DFT results

## InB₃N₄ (Imm2, orthorhombic)
rev-vdW-DF2 results
volume: 11 Å³ per atom

## Ti2CoCuAl4 (R-3m), +0.5% biaxial strain in the (11-20) plane
DFT-PBEsol results
volume: 14 Å³ per atom

## MgCd3S4 (R3m)
DFT-r2SCAN results
volume: 25 Å³ per atom

## GeH3Cl (Cmc21)
DFT (LDA) results
volume: 14 Å³ per atom

## Ni₃Al₃Si (R3̄m, rhombohedral)
DFT-HSE06 results
volume: 13 Å³ per atom

## ordered Hf₀.₇₅Zr₀.₂₅N (Pm3̄m, cubic)
DFT-r2SCAN results
volume: 12 Å³ per atom

## RbMgBiCl6 (P312), at 4.5 GPa
MACE-MPA-0 (machine-learned potential) results
volume: 27 Å³ per atom

## Nb₆Pt₇ (R3̄m, rhombohedral)
DFT-r2SCAN results
volume: 17 Å³ per atom

## HfTiVSe₆ (Cm, monoclinic)
BEEF-vdW results
volume: 25 Å³ per atom

## MgAg₂MnO₄ (P2/m, monoclinic), -0.75% biaxial strain parallel to (001)
DFT-PBEsol results
volume: 11 Å³ per atom

## TiZn₂Al₅ (C2/m, monoclinic), +1% biaxial strain parallel to (010)
MACE-MPA-0 (machine-learned potential) results
remark: doubtful
volume: 15 Å³ per atom

## ordered Hg₀.₂₅Zn₀.₇₅Se₀.₅Te₀.₅ (R3m, rhombohedral)
Stillinger-Weber (force field) results
volume: 27 Å³ per atom